Simulation summary

Within HSE06, monoclinic FeTlRbBr₄ in P2₁, No. 4 is found to have a calculated band gap of 3.42 eV.